## m-hafnium oxide, Li-Ba pair (Li_i–Ba_Hf), charge 0, spin 1/2, about C1 symmetry, nucleus: Hf with 7 O at 2.00 to 2.35 Å, 2.13 Å from the atom with the most spin
HSE06 results
remark: this charge is never the stable one; the isotropic part lacks core polarization
¹⁷⁷Hf principal hyperfine coupling constant (smallest in magnitude): -11.8 MHz
¹⁷⁷Hf A-tensor eigenvalue of intermediate magnitude: -13.2 MHz
largest-magnitude principal value of the ¹⁷⁷Hf hyperfine tensor: -14.0 MHz

## amorphous Ga-Zn-O with Ga:Zn = 2:1, Ga atom (neighbours O at 1.83, 1.85, 1.88 and 1.93 Å; nearest metal Zn at 2.92 Å; 3.78 Å from the defect) at an O vacancy (charge +1; the missing O was bonded to 3 Ga; nearest metals Ga at 1.6 Å, Ga at 2.1 Å, Ga at 2.2 Å, Ga at 3.1 Å and Zn at 3.3 Å)
LAK on r2SCAN geometries results
remark: a learned potential made the glass; this form is never the stable one in HSE06
s-projected atomic spin population (PAW sphere): 0.002 electrons
α minus β p-electron population in the atom's PAW sphere: 0.004 electrons
spin-up minus spin-down d occupation in the atom's PAW sphere: 0.001 electrons

## dimolybdenum carbide (space group Pbcn, no. 60), S interstitial (S_i), energetically preferred kick-out site, S on the C site with the C atom pushed off-lattice, S coordinated by 6 Mo
r2SCAN results
S Bader charge: -1.17 e
S Bader volume: 13.9 Å3

## MoO2Cl(ads) → MoO2(ads) + Cl(ads) on Mo3Si(110) (Si termination, O precoverage 8.9 nm⁻²), surface cell area 1.35 nm²
harmonic transition-state theory on r2SCAN+rVV10//rev-vdW-DF2 results
remark: the same calculation in rev-vdW-DF2 missed its lab check on clean surfaces' barriers; the surface itself rearranges; the layer rearranges into a higher form than its reference, and a lower one may exist; the layer has a lower arrangement that the search missed
lg(k_fwd/s⁻¹) at 200 °C: 1.8
lg(k_fwd/s⁻¹) at 300 °C: 3.7
lg(k_fwd/s⁻¹) at 400 °C: 4.9

## nickel disilicide (space group Fm-3m, no. 225), random distribution of Cl on the Si sublattice, 12.1 defects per 100 lattice sites, i.e. 18% of the Si sublattice
PBEsol results
remark: the lattice partly rebuilt itself on relaxing; a cell changed shape, which a film might not allow
g(EF), electronic density of states per atom at the Fermi level: 0.31 states/(eV atom)

## amorphous In-Zn oxide (In:Zn = 1:5), O atom (bonded to 3 In and 1 Zn; 3.37 Å from the defect) at an O vacancy (charge 0; the missing O was bonded to 1 In and 3 Zn; nearest metals Zn at 1.7 Å, In at 1.8 Å, Zn at 2.1 Å, Zn at 2.2 Å and Zn at 3.2 Å)
r2SCAN results
remark: not checked against measurements; a learned potential made the glass; includes a lasting rearrangement of the glass; with the core hole its sign may differ
initial-state contribution to the O 1s binding energy shift from the average over O atoms in the defect-free film: 0.00 eV
initial-state O 1s core-level binding energy shift relative to the same atom in the defect-free structure: -0.16 eV

## amorphous indium gallium zinc oxide with an atomic ratio of In:Ga:Zn = 1:2:1, O atom (bonded to 2 Ga and 1 Zn at 1.84 to 1.99 Å), pristine structure from quench run 7
HSE06 on r2SCAN geometries results
remark: such values missed their lab check; a learned potential made the glass
¹⁷O quadrupole coupling C_Q (eQV_zz/h): 5.79 MHz

## Ga vacancy near the interface between Al2O3 and As-terminated In0.5Ga0.5As(001), IF 1, upper As-terminated (001) In0.5Ga0.5As face against Al2O3, depth 2.4 Å in In0.5Ga0.5As, NN: 4 As
TASK results
remark: one site in one model; includes a wider rearrangement of the stack; not converged with the cell's size; the same calculation in HSE06 missed its lab check
-1/-3 trap level above the In0.5Ga0.5As valence band edge: 0.70 eV

## α-Al2O3 (space group R-3c), Si on Al's site next to Zr on Al's site, charge +1, spin 1/2, about C1 symmetry, nucleus: Al with 6 O at 1.84 to 1.98 Å, 3.66 Å from the atom with the most spin
DD-PBE0 on HSE06 geometries results
remark: this charge is never the stable one; the isotropic part lacks core polarization
isotropic component of the aluminum-27 hyperfine interaction: 10.2 MHz
²⁷Al anisotropic hyperfine constant b (A∥ = a + 2b): 0.74 MHz

## amorphous indium gallium zinc oxide with an atomic ratio of In:Ga:Zn = 3:1:1, O atom (bonded to 2 In and 1 Ga at 1.91 to 2.15 Å), pristine structure from quench run 5
HSE06 on r2SCAN geometries results
remark: such values missed their lab check; a learned potential made the glass
¹⁷O quadrupole coupling C_Q (eQV_zz/h): 5.77 MHz

## the aqueous cleavage of the Si-H bond of SiH(OH)2-H by HF2⁻, 3 further explicit waters, etchant at 1 mol/L, associative path
PBE0-D3(BJ)/SMD//B3LYP-D4 results
remark: this method missed its lab check; the change with temperature is unreliable
lg(k/s⁻¹) per bond from Eyring theory at 80 °C and c(etchant) = 1 mol/L: 4.1

## extra Sc atom in hydrogenated amorphous silicon carbide (SiC:H) with 42% H, EF = E_CBM − Eg/2
r2SCAN+rVV10 on r2SCAN geometries results
remark: not checked against measurements; the glass is a bond-switching model; no lower charge was tried; charge or spin leaves the guest in some cells
equilibrium charge state: 0.00 e

## clean Si0.5Ge0.5(100)-p(2×2) with buckled dimers, C atom (bonded to 3 H and C; one of 2 alike) of intact adsorbed iPrOH, coverage = 0.82/nm2
r2SCAN ΔSCF on r2SCAN+rVV10 geometries results
remark: one random arrangement of the alloy
binding energy Eb of the carbon 1s level with respect to the vacuum level of the surface without adsorbates (calibrated to one measured line): 290.17 eV

## Mo((CH3)3CN)2(N(CH3)2)2 adsorbed on Mo(110) precovered with 5.7 CH3 per nm², 1.75 nm² cell
RPBE//rev-vdW-DF2 results
remark: the same calculation in rev-vdW-DF2 missed its lab check on clean surfaces; it binds differently on the clean surface
E_ads − E_ads(clean surface), positive if weaker: 1.00 eV

## Zn impurity at the fcc Rh Σ9 (221)[1-10] symmetric tilt GB, occupying Rh lattice sites, 1.15 solutes per nm²
LAK + Landauer transport results
remark: the same calculation in r2SCAN missed its lab check on pure metals' clean boundaries; may not be converged
increase in resistance-area product over the clean boundary: 0.048 fΩ m²
ASR (area-specific resistance): 0.444 fΩ m²
mean electron reflection probability: 50.2 %
G/A (Landauer): 1.131 ×10¹⁵ S/m²

## Ca,Ta-codoped polar orthorhombic Hf0.5Zr0.5O2 (Pca2₁) with 6.25% Ca and 12.5% Ta on the cation sites, stress-free, one Hf13Zr13Ta4Ca2O64 SQS, monodomain, 1 = long axis, 3 = polarization direction with fluorite as the nonpolar reference
PBEsol results
remark: not checked against measurements
piezoelectric modulus d33: -2.7 pm/V
piezoelectric modulus d31: -3.2 pm/V
piezoelectric modulus d32: -2.2 pm/V
piezoelectric modulus d15: -2.2 pm/V
piezoelectric modulus d24: 10.0 pm/V
thin-film piezoelectric coefficient d33,f along c, substrate-clamped: -4.44 pm/V

## a regular Ge-Ge bond near the interface of GeO2 on Ge(001), 1.1 Å into the Ge from interface 1, total charge 0, reaction: Ge-Ge + HCl → Ge-Cl + H-Ge
HSE06 results
remark: one path at one site in one model; may include a change elsewhere in the stack; not checked against measurements
relative energy of the initial state (zero: separated neutral site and HCl gas molecule): 0.79 eV
apparent activation energy relative to the separated neutral site and gas-phase HCl: 2.75 eV
final-state energy on the reaction path, measured from the unreacted neutral site and isolated HCl: 2.13 eV

## diamond cubic Si (space group Fd-3m), interstitial Si, net spin 1 μB at charge +1 and 0 μB at charge 0, in a metastable form at charge +1
DD-r2SCAN + one-dimensional multiphonon theory with HSE06 coupling results
remark: one charge is never the lowest (negative U); one vibration describes it poorly; from an extrapolated curve; such values missed their lab check badly, and real capture can be far faster
direct NMP hole capture cross section, 300 K, charge state 0: 4.6e-14 cm²

## near-interfacial O_i defect in an a-HfO2/a-In3GaZn2O8 stack, a-In3GaZn2O8, 0.5 Å from interface 2, neighbours 1 Hf + 1 O + 2 Zn at q = 0, 2 Hf + 1 Zn at q = -2
HISS results
remark: one site in one model; shallow levels aren't counted; includes a wider rearrangement of the stack; the defect moves or rebonds away from this site
energetically favored charge state with the Fermi level at the top of the valence band of amorphous In3GaZn2O8: 0.00 e
defect charge state with the Fermi level at the conduction band edge of amorphous In3GaZn2O8: -2 e

## WC (space group P-6m2), interstitial Ar, most stable site, Ar taken from Ar gas
PBEsol on rescaled r2SCAN geometries results
remark: not checked against measurements; the small cell strains the interstitial, raising its energy
E_sol (no ZPE): 15.61 eV
ZPE-corrected solution energy (ZPE from r2SCAN): 15.68 eV

## 4H-SiC (space group P63mc), Se on C's site, 4H polytype, charge 0, on the C site with 4 Si at 1.88 to 1.90 Å, atom: C with 4 Si at 1.84 to 1.90 Å, 3.2 Å from the defect
PBEsol ΔSCF on r2SCAN geometries results
remark: such values missed their lab check
C 1s core-level shift relative to the same site in the perfect crystal: 0.26 eV
C 1s XPS chemical shift vs. the mean of all carbon sites in the defect-free crystal: 0.24 eV

## Hf0.5Zr0.5O2:Ga (12.5 cat%) in the monoclinic P21/c phase with compensating V_O on 3.12% of sites, polar-phase (001) in-plane lattice, ε∥ = 0%, this phase in its lowest-energy epitaxial orientation, single quasirandom Hf14Zr14Ga4O62 supercell
LDA results
remark: not checked against measurements
energy above the polar Pca2_1 film: -32.9 meV per formula unit

## Ca2Pt2Cd (space group Immm, no. 71)
RPBE + Boltzmann transport results
remark: the same calculation in r2SCAN missed its lab check
electron-phonon resistivity at 295 K along [100]: 9.06 μΩ cm
electron-phonon resistivity at 295 K along [010]: 9.73 μΩ cm
phonon-limited electrical resistivity along c at 295 K: 13.7 μΩ cm
phonon-limited electrical resistivity at 295 K, averaged over directions: 10.5 μΩ cm

## Ga_Hf point defect close to the interface of amorphous HfO2 on amorphous InGa3Zn2O8, distance to interface 1 = 6.1 Å, in a-HfO2, O coordination number 7
HSE06 results
remark: one site in one model
total spin magnetic moment (q = +2): 1 μ_B
nearest-neighbour distance of the Ga atom (Ga–O), q = +2: 1.884 Å
Q(Ga) from IAO analysis, charge state +2: 1.08 e
largest atomic Hirshfeld spin population, on O, charge state +2: 0.63 μ_B